Computed values

Task: estimate the r2SCAN result for Sn on the vanadium site (12-fold site) in La1 O1 Se2 V1 [C2/m] (substitution level 1/6) (remark: doubtful).
Answer: near-Fermi-level density of states (DOS, window half-width ≈ 0.4 eV) 0.271 states/eV per atom